DFT results

Task: estimate the DFT-r2SCAN result for a Zn atom (bonded to 4 O at 1.93 to 2.13 Å) in amorphous InGaZnO4 (cooled at 3 K/ps) (defect-free, quenched sample 1) (remark: such values missed their lab check; a learned potential made the glass).
Answer: ⁶⁷Zn C_Q 27.5 MHz and asymmetry parameter of the nuclear quadrupole interaction 0.87

Task: estimate the transition-state theory on RPBE//r2SCAN+rVV10 result for the reaction AlCl3(g) → AlCl2* + Cl* (dissociative adsorption) at two neighbouring atoms of a step's edge (bare C and bare C) on 4H-polytype SiC, (0001) surface with bilayer steps, remaining dangling bonds terminated by H (2.62 nm² slab cell) (remark: r2SCAN+rVV10 missed its lab check on barriers; a higher saddle may lie on the way; a spin crossing wasn't calculated; the saddle covers only a later part of the step).
Answer: log10 of the reaction rate per free site in s⁻¹ from the gas at 1 Torr and 1600 °C 1.3, log10(k/s⁻¹) from the start of the reaction path at 1100 °C 11.6, log10(k/s⁻¹) from the start of the reaction path at 1350 °C 11.7 and log10(k/s⁻¹) from the start of the reaction path at 1600 °C 11.8

Task: estimate the transition-state theory on rev-vdW-DF2//r2SCAN+rVV10 result for the reaction GeH4(g) → GeH3* + H* (dissociative adsorption) at the two atoms of one dimer (bare Si and bare Si) on clean 2×1-reconstructed Si(001) surface with one Sn impurity just beneath the reaction site (2.36 nm² slab cell) (remark: r2SCAN+rVV10 missed its lab check on barriers).
Answer: log10 of the reaction rate per free site in s⁻¹ from the gas at 1 Torr and 400 °C 2.6, log10 of the reaction rate per free site in s⁻¹ from the gas at 1 Torr and 600 °C 2.7, log10 of the reaction rate per free site in s⁻¹ from the gas at 1 Torr and 800 °C 2.8, log10 of the reaction rate per free site in s⁻¹ from the gas at 1 Torr and 1000 °C 2.9, log10 k (s⁻¹) for barrier crossing from the adsorbed state, 400 °C 9.8 and log10 k (s⁻¹) for barrier crossing from the adsorbed state, 600 °C 10.4

Task: estimate the r2SCAN+rVV10 with PBEsol's Born charges and ε∞ result for perovskite SrTiO3:Ba (3 Ba_Sr per 4 f.u.) (lowest arrangement found, (111) film at -2% biaxial strain, space group Pm, pseudocubic axes a ≤ b ≤ c, single domain at 0 K and fixed strain) (remark: this method missed its lab check; functionals disagree over twofold along one direction; functionals disagree on how polar it is; for one orientation of the dopants; the cell is polar, so this may be a frozen ferroelectric's response; omits the quantum motion that keeps real SrTiO3 non-polar).
Answer: Tr(ε_static)/3 90.6, out-of-plane static dielectric constant 70.0, static dielectric constant along a 93.5, b-axis static k value 89.2 and static dielectric constant along c 89.2

Q: What does DFT (LDA) give for polar orthorhombic (Pca21) Hf0.5Zr0.5O2 with Si on 6.25% of the cation sites and uncompensated vacancies on 1.56% of the O sites (stress-free, one quasi-random Hf15Zr15Si2O63 cell, single domain, axis 1 the long one and 3 along the polarization as counted from fluorite) (remark: not checked against measurements; uncertain, as one strain is very soft)?
A: The piezoelectric coefficient d33 is -3.0 pm/V, the piezoelectric coefficient d31 is -1.7 pm/V, the piezoelectric coefficient d32 is -2.0 pm/V, the piezoelectric coefficient d15 is -3.8 pm/V and the piezoelectric coefficient d24 is 11.2 pm/V.

Task: estimate the HSE06 ΔSCF on r2SCAN+rVV10 geometries result for a C atom (in C5H9N2, which has no bond to the surface; bonded to 3 H and N; one of 2 alike) of reacted 1,3-dimethylimidazol-2-ylidene (turned into C5H9N2 (with H from the slab, with no bond to the surface)) on Si0.5Ge0.5(100)-(2×1):H with one H per dimer atom (adsorbate coverage of 0.82 per nm²) (remark: not checked against measurements; one random arrangement of the alloy; other products may be lower).
Answer: core-level C 1s binding-energy shift (relative to C bonded to 3 H and N in gaseous IMe) -0.72 eV

Q: What does DD-RSH-CAM give for the Sb_{Se} defect in As2Se3 (space group C2/m) (4i lattice site, nearest-neighbour shell of 3 As atoms, mean separation 2.58 Å) (remark: this charge state isn't settled)?
A: The nearest-neighbour Sb–Se distance, charge state +3 is 2.60 Å, the off-center distance of the Sb dopant, charge state +3 is 1.77 Å, the nearest-neighbour Sb–Se distance, charge state +2 is 2.55 Å, the off-center distance of the Sb dopant, charge state +2 is 0.76 Å, the nearest-neighbour Sb–Se distance, charge state +1 is 2.57 Å and the off-center distance of the Sb dopant, charge state +1 is 0.83 Å.

Q: What does a collision-limit estimate on r2SCAN-D4//PBE0-D3(BJ) give for the gas-phase reaction GeMe3(acac) → GeMe3 + acac (acac: acetylacetonato) (remark: not checked against measurements)?
A: The log₁₀ of the upper-bound high-pressure-limit rate coefficient in s⁻¹ at 200 °C is -14.0, the log₁₀ of the upper-bound high-pressure-limit rate coefficient in s⁻¹ at 300 °C is -8.0 and the log₁₀ of the upper-bound high-pressure-limit rate coefficient in s⁻¹ at 400 °C is -3.9.

Q: What does DFT-PBEsol give for Mg_3 cluster on the clean distorted cubic TaN(100) surface (lowest-energy structure found, unreacted with the surface) (remark: the same calculation in r2SCAN+rVV10 missed its lab check; a soft, vacancy-free slab, unlike the real crystal)?
A: The island binding energy per atom with respect to well-separated adatoms (> 0 if bound) is 0.39 eV, the energy to remove one atom from the cluster as an isolated adatom is 0.62 eV, the formation energy per atom with respect to bulk metal is 0.09 eV and the E_bind per atom, free-atom reference (positive = stable) is 1.63 eV.

Task: estimate the r2SCAN+rVV10//rev-vdW-DF2 result for the reaction Al(acac)(CH3)* → Al(CH3)* + acac* on Rh(211) (acac: acetylacetonate) (remark: the same calculation in rev-vdW-DF2 missed its lab check; DFT didn't follow the whole path; the slab's lower magnetic state isn't used).
Answer: transition-state energy relative to the adsorbed reactant 1.36 eV

Task: estimate the HSE06 on r2SCAN geometries result for an O atom (bonded to 1 Ga and 2 Zn; 2.95 Å from the defect) at interstitial H (charge +1; as a hydroxyl; nearest metals Zn at 2.3 Å, Ga at 2.4 Å, Ga at 2.8 Å, Zn at 3.0 Å and Zn at 3.1 Å) in amorphous Ga-Zn-O with Ga:Zn = 1:2 (remark: such values missed their lab check; a learned potential made the glass; includes a lasting rearrangement of the glass).
Answer: ¹⁷O C_Q 4.86 MHz

Task: estimate the DFT-r2SCAN result for a Zn atom (bonded to 4 O; 3.69 Å from the defect) at an O vacancy holding one H (charge -1; as H on metal; the missing O was bonded to 2 In and 1 Zn; nearest metals In at 1.6 Å, In at 1.8 Å, Zn at 2.3 Å, In at 3.2 Å and In at 3.3 Å) in amorphous In-Zn-O with In:Zn = 1:1 (remark: such values missed their lab check; a learned potential made the glass; the structure isn't a minimum in HSE06; it may ionize in a larger cell; metals trap two of the electrons, and in HSE06 such forms are almost never as stable as charge +1).
Answer: ⁶⁷Zn C_Q -20.2 MHz and asymmetry parameter of the nuclear quadrupole interaction 0.66

Task: estimate the LAK on r2SCAN geometries result for a Ga atom (bonded to 4 O; 3.85 Å from the defect) at an O vacancy (charge 0; the missing O was bonded to 3 Ga; nearest metals Ga at 1.3 Å, Ga at 1.8 Å, Ga at 1.9 Å, Ga at 3.2 Å and Ga at 3.4 Å) in amorphous-phase Ga2O3 (remark: such values missed their lab check; a learned potential made the glass; includes a lasting rearrangement of the glass; the sign means little, as η is near 1).
Answer: ⁷¹Ga C_Q -21.9 MHz

Task: estimate the a collision-limit estimate on CCSD(T)//PBE0-D3(BJ) result for the gas-phase reaction As(OtBu)3 → As(OtBu)2 + OtBu (remark: not checked against measurements).
Answer: log₁₀ of the upper-bound high-pressure-limit rate coefficient in s⁻¹ at 200 °C -15.8, log₁₀ of the upper-bound high-pressure-limit rate coefficient in s⁻¹ at 300 °C -9.4 and log₁₀ of the upper-bound high-pressure-limit rate coefficient in s⁻¹ at 400 °C -4.9

Task: estimate the PBE0-D3(BJ)/SMD//B3LYP-D4 with 12 explicit outer waters result for the half-reaction [Mo(OH)3(H2O)3]⁺(aq) + H⁺(aq) + e⁻ → [Mo(OH)2(H2O)4]⁺(aq) (remark: the method's mean absolute error on like measurements is 0.19 V).
Answer: standard electrode potential vs SHE 0.06 V

Task: estimate the optB88-vdW//rev-vdW-DF2 result for the reaction Ti(N(CH3)2)(Cp)* → Ti(Cp)* + N(CH3)2* on Al-terminated γ-TiAl(110) (remark: this method puts whole depositions too far uphill).
Answer: Δ_rE for separately adsorbed species 0.12 eV

Q: What does scalar-relativistic CCSD(T) give for an isolated pair of neutral Si and Rh atoms (lowest electronic state found, relative to the separate atoms) (remark: not checked against measurements)?
A: The interaction energy at a separation of 1.1 Å is 57.73 eV, the interaction energy at a separation of 1.2 Å is 33.79 eV, the interaction energy at a separation of 1.3 Å is 19.03 eV, the interaction energy at a separation of 1.4 Å is 9.794 eV, the interaction energy at a separation of 1.5 Å is 3.974 eV and the interaction energy at a separation of 1.6 Å is 0.326 eV.

Task: estimate the HSE06 on r2SCAN geometries result for an O atom (bonded to 4 In; 3.26 Å from the defect) at an O vacancy holding two H (charge +2; as one H on metal and a hydroxyl; the missing O was bonded to 4 In; nearest metals In at 1.9 Å, In at 2.2 Å, In at 2.3 Å, In at 2.5 Å and In at 3.7 Å) in amorphous-phase In2O3 (remark: such values missed their lab check; a learned potential made the glass).
Answer: ¹⁷O C_Q -2.91 MHz

Task: estimate the HSE06 on r2SCAN geometries result for an O atom (bonded to 1 Ga and 2 Zn; 3.38 Å from the defect) at interstitial H (charge +1; as a hydroxyl; nearest metals Zn at 2.4 Å, In at 2.4 Å, In at 2.7 Å, In at 2.8 Å and In at 3.0 Å) in a-In–Ga–Zn–O with cation ratio In:Ga:Zn = 4:2:3 (remark: such values missed their lab check; a learned potential made the glass).
Answer: ¹⁷O C_Q 4.87 MHz

Q: What does HSE06 on r2SCAN+rVV10 geometries give for a slab model of the tetragonal Hf0.5Zr0.5O2 (100) surface (P42/nmc, free-standing, 8 cation layers) (planes indexed in a 3.6 × 3.6 × 5.2 Å lattice, alternating hafnium and zirconium planes, NH replacing oxygen at 3 site(s) per 37 Å² on each face) (remark: not checked against measurements; it may have no barrier to the lower form; rough, as the bare film leaves this phase; only metastable)?
A: The substitution energy relative to the clean slab, per O replaced by NH, with NH3 as reactant and H2O as by-product (negative if exothermic) is 1.110 eV.

Q: What does ωB97M-V//ωB97X-D3(BJ) give for the reaction AsCl2(SH)⁺(g) → AsCl2(g) + SH⁺(g) (remark: not checked against measurements)?
A: The D(0 K) is 3.14 eV.

Task: estimate the r2SCAN+rVV10 result for P21/c ZrO2 co-doped with 6.25% Nb on the cation sublattice and 3.12% N on the anion sublattice (0 GPa, Zr30Nb2O62N2 quasirandom supercell, single configuration).
Answer: monoclinic angle 99.2 deg and cell volume divided by the number of cation sites 34.92 Å^3

Task: estimate the PBE0-D3(BJ)//ωB97X-D3(BJ) result for gaseous Mo(iPrCp)2 (name: bis(isopropylcyclopentadienyl)molybdenum) (remark: not checked against measurements; an electronic state is unsure).
Answer: electron affinity at the fixed neutral geometry 0.29 eV

Task: estimate the DFT-HSE06 result for the Ge_{As} defect in zincblende GaAs.
Answer: nearest-neighbour Ge–Ga distance, charge state 0 2.40 Å and off-center distance of the Ge dopant, charge state 0 0.02 Å